## C₈H₈OSe₂ (P1̄)
r²SCAN+rVV10 results
theoretical smallest direct gap: 2.107 eV

## AgCo₂Sb₄ (R3̄m)
HSE06 results
elastic constant C33: 116.2 GPa
elastic constant C44: 34.39 GPa
Poisson's ratio (Hill average): 0.363
longitudinal speed of sound in a polycrystal: 3.973 km/s
transverse speed of sound in a polycrystal: 1.843 km/s
elastic Debye temperature: 228.2 K

## BaFeNiP2 (F222)
MACE-MPA-0 (machine-learned potential) results
formation energy: -0.80 eV per atom

## Fe₄Ni₃Co (R3m)
r2SCAN results
volume: 11.3 Å³ per atom

## Zn3Hg5Se4Te4 (P3m1), Cm order with 50% unlike pairs
PBEsol results
remark: without LO-TO splitting
highest zone-center phonon: 206 cm⁻¹

## Ir₃Si₄ (R3̄m)
MACE-MPA-0 (machine-learned potential) results
remark: without LO-TO splitting
highest zone-center phonon: 378 cm⁻¹

## AgK₂Cs₃Sb₂ (R3̄m), -1.2% biaxial strain in the (10-10) plane
evGW0@PBEsol results
theoretical band gap: 1.92 eV

## H₃GaNF₃ (Aem2), +1.5% biaxial strain in the (010) plane
r2SCAN results
theoretical band gap: 6.21 eV

## PtRhNiAl3 (P4mm)
PBEsol+DMFT results
largest lasting moment of a d shell in the paramagnet: 0.056 μB
largest instantaneous moment of a d shell: 1.109 μB
mass enhancement of the quasiparticles: 1.073

## orthorhombic CuGeO3 (Pmma), +4.5% shear strain between [001] and [100]
r²SCAN+D3(BJ) results
remark: doubtful
energy relative to the unstrained cell: 2.036 meV/atom
density of states within about 0.2 eV of the Fermi level: 0.293 states/eV per atom
spin polarisation near the Fermi level: -0.69 %

## PF₄ (P1)
vdW-DF-C09 results
remark: doubtful
hole mass (harmonic mean over directions): 6.258 m_e

## Co₃GeTe₄ (I4̄2m)
PET-OMat-S (machine-learned potential) results
bulk modulus: 32 GPa

## Al₄In₂As₃Sb₃ (P3m1)
PET-OMAD-S+D3(BJ) (machine-learned potential) results
formation energy: -0.10 eV per atom

## As4Te3S3 (Cm), +1.2% biaxial strain in the (001) plane
HSE06+D3 results
remark: doubtful
electron effective mass: 0.28 electron masses

## NpSn3 (P4/mmm), +1.5% biaxial strain in the (100) plane, other dimensions held
LDA results
magnetic moment: 0.00 μB per atom

## MoF₃ (Pm3̄m)
PBEsol results
largest spin moment on one atom: 1.663 μB
observed: MoF3 (distorted ReO3 type, R-3c): ordered moment 3 μB (for Mo)